DFT results

Compound & Space group & Case & Theory & Remark & Result \\
\hline
gaseous OsF3 & - & name: osmium trifluoride & ωB97M-V//ωB97X-D3(BJ) & - & GS spin multiplicity 4 \\
uncharged 180° domain wall in an NbOI2-type monolayer of NbOI2 & - & at +4% strain along the metal-oxygen chain axis with the other axis held, started within a pair of chains, two walls per 4 cells & LDA & not checked against measurements; the wall may be at a saddle, and functionals differ widely & σ_DW (negative if stripe domains are more stable) 1.30 meV/Å; wall width (from the steepest gradient between rows) 3.1 Å; maximum polar displacement between domain walls normalized to the single-domain value 1 \\
T-phase (P4mm) KNbO3 (001) layer between two grounded Pd (001) contacts & - & 16 cation planes thick, ending in NbO2 below and KO above, fcc Pd strained to fit the film, abrupt single-domain model, polarized toward the top interface & r2SCAN+rVV10 & not checked against measurements & mid-film ε_⊥ (vs. bulk clamped to the film's in-plane lattice) 0.4 %; bulk-averaged out-of-plane polar cation–anion offset Δz_bulk 0.14 Å \\
cubic Rh & Fm-3m & isolated [111] nanowire with a diameter of 0.8 nm, made, 24 atoms per repeat, 300 K, current along the wire & PBEsol on rescaled r2SCAN geometries & not checked against measurements & ballistic conductance at E − E_F = -0.2 eV 4.34 G₀; ballistic conductance at E − E_F = -0.1 eV 3.51 G₀; ballistic conductance at E − E_F = +0.1 eV 5.82 G₀; ballistic conductance at E − E_F = +0.2 eV 6.18 G₀ \\
rupture of the silicon–chlorine bond in Si(OSiH3)2(OH)-Cl (a molecular model of SiO2 with residual chlorine) by the OH⁻ ion in aqueous medium & - & 3 further explicit waters, etchant at 1 mol/L, direct path with no adduct & LC-ωPBE-D3(BJ)/SMD//B3LYP-D4 & this method missed its lab check & activation free energy at 25 °C (largest rise from the reactants or any earlier minimum) 53.0 kJ/mol; log10(k_Eyring/s⁻¹) per bond at 25 °C with 1 mol/L etchant 3.5 \\
clean Mo(110) surface & - & reaction Ru(EtCp)2 → C14H17Ru* + H* (by C-H scission; Ru(EtCp)2 = bis(ethylcyclopentadienyl)ruthenium) at a full inhibitor layer of (dimethylamino)trimethylsilane (bound by SiMe3(NMe2) → SiC5H14N* + ½ H2; 2.0 per nm²), less one molecule per cell,, 1.54 nm² cell & rev-vdW-DF2//r2SCAN+rVV10 & not checked against measurements; an unconfirmed saddle & ΔE_TS (vs. separated reactants) -2.20 eV; E_TS − E_IS, with the adsorbed state as initial state (IS) 0.27 eV; change in transition-state energy due to the inhibitor (inhibited − uninhibited, most favorable site on each) 0.49 eV \\
gas-phase dissociation In(MeCp)Me2⁺ → InMe2 + MeCp⁺ & - & - & ωB97M-V//ωB97X-D3(BJ) & not checked against measurements; a ground state's spin is unsure & ΔE of dissociation at 0 K 3.38 eV \\
the gas-phase ion-pair formation e⁻ + Nb(NtBu)H2 → Nb(NtBu)H⁺ + H⁻ + e⁻ & - & - & r2SCAN-D4//ωB97X-D3(BJ) & not checked against measurements & 0 K thermochemical threshold energy 8.86 eV \\
gas-phase dissociative electron attachment e⁻ + TeEtCl → TeEt + Cl⁻ & - & - & PBE0-D3(BJ)//ωB97X-D3(BJ) & not checked against measurements & 0 K thermochemical threshold energy -0.82 eV \\
wurtzite Al0.67Sc0.33N in which Si replaces 8.33% of the cations and C replaces 8.33% of the anions & - & stress-free, one quasi-random Al28Sc16Si4C4N44 cell & r2SCAN+rVV10 & - & Al effective coordination number 4.0; average bond distance of Al to its bonded neighbors 1.911 Å; Sc effective coordination number 4.0; average bond distance of Sc to its bonded neighbors 2.089 Å; Si effective coordination number 3.9; average bond distance of Si to its bonded neighbors 1.819 Å \\
Si0.5Ge0.5(100)-(2×1) with one H per dimer atom, after Cl substitution of 4.9 H per nm² & - & 1.23 nm² cell & r2SCAN+rVV10 & from a provisional projection; one random arrangement of the alloy & ICOHP(Cl-Si), mean for added Cl bonded to 1 Si -7.27 eV; mean ICOBI per Cl–Si bond, added Cl with 1 Si neighbors 0.92 \\
gas-phase dissociative ionization e⁻ + AlCl3(thf) → AlCl3 + THF⁺ + 2 e⁻ & - & thf: tetrahydrofuran & r2SCAN-D4//ωB97X-D3(BJ) & not checked against measurements & 0 K thermochemical threshold energy 10.50 eV \\
CHI2 + H channel of gas-phase CH2I2 dissociation & - & - & B2GP-PLYP-D3(BJ)//ωB97X-D3(BJ) & not checked against measurements & bond cleavage energy at 0 K 4.02 eV \\
an extra Ru atom in amorphous AlN & - & charge +1, mean over cells & r2SCAN+rVV10 on r2SCAN geometries & not checked against measurements; a learned potential made the glass & barrier to diffuse 10 Å from its lowest-energy site 3.30 eV \\
reaction NbI5(g) + 2 SiCl4(g) + 13/2 H2(g) → NbSi2(s) + 8 HCl(g) + 5 HI(g) & - & - & RPBE//rev-vdW-DF2 & this method missed its lab check, putting depositions too far uphill & E_elec(products) − E_elec(reactants) 6.96 eV; reaction Gibbs energy at 200 °C with all gaseous species at partial pressures of 1 bar 4.14 eV; reaction Gibbs energy at 300 °C with all gaseous species at partial pressures of 1 bar 3.57 eV; reaction Gibbs energy at 400 °C with all gaseous species at partial pressures of 1 bar 3.02 eV \\
MgCl2(10-14) & - & reaction Mg(CF3COO)* + Cl* → Mg vacancy + MgCl(CF3COO)(g) at a top Mg atom (originally bonded to 5 Cl), 1.56 nm² cell & r2SCAN+rVV10 & not checked against measurements & energy change on desorption of the etch product 3.38 eV \\
InGaZnO₄ & P2/m, No. 10 & technetium-on-gallium substitution, ordered cation arrangement, net magnetization 2 μB (q = +2), 3 μB (q = +1) & DD-r2SCAN & such values missed their lab check & E_rel (q = +2, from the q = +1 geometry) 1.41 eV; S (q = +2, from the q = +1 geometry) 37; effective phonon frequency ħΩ for charge state +2 in the +2/+1 configuration coordinate diagram 35 meV; E_rel (q = +1, from the q = +2 geometry) 1.48 eV; S (q = +1, from the q = +2 geometry) 39; effective phonon frequency ħΩ for charge state +1 in the +2/+1 configuration coordinate diagram 34 meV \\
Si & - & v_Si-Sb_Si associate, charge -2, spin 1/2, about D3d symmetry, nucleus: Si with 4 Si at 2.35 to 2.36 Å, 3.92 Å from the atom with the most spin, mean of 12 alike & HSE06 & probably depends on the cell's size; sensitive to the k-mesh & site spin magnetisation (Voronoi-cell integration) 0.005 electrons; l = 0 projected spin population in the atom's PAW sphere 0.001 electrons; p-orbital spin population in the atom's PAW sphere 0.001 electrons \\
gas-phase dissociative electron attachment e⁻ + Te(OMe)2 → Te(OMe)⁻ + OCH3 & - & - & ωB97M-V//ωB97X-D3(BJ) & not checked against measurements & 0 K thermochemical threshold energy 0.42 eV \\
amorphous-phase HfAl2O5 & - & reaction Al-O + NH3 → Al-NH2 + H-O of one molecule with one Al-O bond, at one 1.85 Å bond picked as typical, with the attacked Al bonded to 5 O, and the leaving O to 3 Al at angles of 100° and 131° to the bond & transition-state theory on r2SCAN+rVV10 & not checked against measurements; a learned potential made the glass; other bonds change too; includes the molecule's move from another atom, where it may react more easily; rough, as the saddle's unstable mode wasn't resolved; no tunnelling or back reaction & log10 of the pre-exponential factor in s⁻¹ at 25 °C, including the zero-point contribution 13.4; log10 of the pre-exponential factor in s⁻¹ at 400 °C, including the zero-point contribution 13.4; log10 of the pre-exponential factor in s⁻¹ at 900 °C, including the zero-point contribution 13.4 \\
Ce-doped tetragonal HfO2 (P42/nmc) with 37.5% of the cation sites substituted & - & stress-free, one quasi-random Hf20Ce12O64 cell & r²SCAN & the same calculation in r2SCAN+rVV10 missed its lab check; the polar phase is strongly distorted; the tetragonal cell is distorted, and is tetragonal only on average & ΔE vs. Pca2_1 -10.0 meV per formula unit \\
Si3N4 & - & silicon recoil atom, β-Si3N4 structure, bonded to 4 N, 182-atom cell at 0 K, kicked along [-0.9 -0.1 1 -0.09], 56° from pointing at a bonded neighbour, on a line that passes 1.3 Å from the N atom 3.0 Å ahead, one trajectory after a recoil of 81 eV & r2SCAN molecular dynamics & - & potential energy increase ΔU with respect to the ideal lattice after 3.35 fs 7.72 eV; potential energy increase ΔU with respect to the ideal lattice after 4.82 fs 11.33 eV; potential energy increase ΔU with respect to the ideal lattice after 7.38 fs 17.34 eV; potential energy increase ΔU with respect to the ideal lattice after 11.22 fs 27.49 eV; potential energy increase ΔU with respect to the ideal lattice after 16.23 fs 23.64 eV; potential energy increase ΔU with respect to the ideal lattice after 24.22 fs 36.49 eV \\
α-quartz SiO2(0001) with 9.7 geminal silanols per nm², then modified (OH replaced by Cl: 0.7 per nm²) & - & recoil ejection of Cl from the surface, kick along the outward normal to the Cl atom, which has 1 Cl-Si bond to the surface and is outermost, 1.44 nm² cell at 0 K, one trajectory after a recoil of 6.31 eV & r2SCAN molecular dynamics & - & peak magnitude of the restoring force acting on the Cl recoil 2.93 eV/Å; upward shift of the chlorine atom where the force is largest 0.81 Å; off-normal flight angle at the point of Cl escape 24 degrees; kinetic energy of the outgoing chlorine atom transverse to the surface normal as it comes free 0.15 eV; instantaneous kinetic energy of the substrate atoms as the Cl breaks clear 0.25 eV; displacement of the most displaced slab atom as the chlorine atom clears the surface 0.60 Å \\
gaseous benzotriazole & - & - & PBE0-D3(BJ)//ωB97X-D3(BJ) & not checked against measurements; more diffuse functions might bind the anion more; the ion is at best metastable & anion VDE 0.11 eV \\
the gas-phase ligand exchange Nb(CH3O)5 + SiH2Cl2 → Nb(CH3O)4Cl + SiH2ClOCH3 & - & - & ωB97X-D3(BJ) & - & entropy of the singlet transition state for step 2 of 2 relative to the separated reactants at 298 K and 1 bar -209.5 J/(mol K); zero-point correction to the barrier measured from the separated reactants for step 2 of 2 on the singlet pathway 8.4 kJ/mol \\
isolated Mo adatom on 2 ML of pseudomorphic Ir on Ru(0001) & - & - & r2SCAN+rVV10 & not checked against measurements; the program warned about an electronic state; the added element's arrangement is assumed & hopping barrier along the easiest diffusion direction 0.630 eV \\
monoclinic HfZrO4 & Pc & v_O-C_O associate, polar orthorhombic phase, Hf and Zr in alternate (001) planes, charge +1, spin 1/2, on the O site with 2 Hf and 2 Zr at a mean 2.19 Å and the O site with 2 Hf and 2 Zr at a mean 2.19 Å, about C1 symmetry, nucleus: Zr with 6 O at 2.06 to 2.37 Å and 1 C at 2.45 Å, 2.45 Å from the atom with the most spin & HSE06 & this charge is never the stable one; the isotropic part is numerically unsure by about 3 MHz; the isotropic part lacks core polarization & smallest-magnitude principal value of the ⁹¹Zr hyperfine tensor -13.1 MHz; zirconium-91 principal hyperfine coupling (intermediate in magnitude) -14.0 MHz; zirconium-91 principal hyperfine coupling (largest in magnitude) -37.5 MHz \\
(0001) facet of Ti5Si3, Si/Ti-terminated, with adsorbed CH3C & - & 1.44 nm² cell & r2SCAN+rVV10//rev-vdW-DF2 & not checked against measurements; at best metastable in rev-vdW-DF2; a forced packing, past saturation; run without spin, with rev-vdW-DF2's change with spin added; the program warned about an electronic state & integral formation energy per adsorbate at 9.7 nm⁻², CH4(g)/H2(g) references 2.19 eV \\
hydroxylated m-ZrO2(-111) with 4.5 bridging OH/nm² & - & bis(ethylcyclopentadienyl)ruthenium adsorbed on a full inhibitor layer of ethanol (bound by EtOH + OH* → C2H5O* + H2O; 4.5 per nm²), less one molecule per cell,, 1.33 nm² cell & transition-state theory on HSE06-D3(BJ)//r2SCAN+rVV10 & not checked against measurements; with estimated vibrations & Arrhenius parameter E_a of molecular desorption at 250 °C 0.90 eV; common logarithm of k_des in s⁻¹ for the molecularly adsorbed species leaving intact at 150 °C 7.5; common logarithm of k_des in s⁻¹ for the molecularly adsorbed species leaving intact at 250 °C 9.6; common logarithm of k_des in s⁻¹ for the molecularly adsorbed species leaving intact at 350 °C 11.0 \\
fcc Cu Σ3(111)[1-10] symmetrical tilt grain boundary with Bi solute & - & one solute atom per 0.66 nm² & RPBE & the same calculation in r2SCAN missed its lab check & segregation energy at the most stable site, relative to a substitutional site in bulk Cu (negative = favorable segregation) 0.03 eV \\
(O2)_i in a-Ga2O3 & - & at a site beside a void where it rests at charge 0 as a triplet O2 molecule, with O bonded to no metal, and O bonded to no metal, Fermi level at the conduction band minimum, against O2 gas & DD-PBE0 & a learned potential made the glass; not checked against measurements, and a related check on crystals missed; without dispersion; one site in one model & formation energy in charge state 0 1.07 eV; formation energy in charge state -1 0.20 eV; formation energy in charge state -2 -2.18 eV \\
CsCl-type RuSi & Pm-3m & - & TASK & not checked against measurements & areal ballistic conductance for transport normal to the (001) plane 0.382 ×10¹⁵ S/m²; areal ballistic conductance for transport normal to the (110) plane 0.377 ×10¹⁵ S/m²; areal ballistic conductance for transport normal to the (111) plane 0.379 ×10¹⁵ S/m²; orientation-averaged ballistic conductance per unit area 0.378 ×10¹⁵ S/m² \\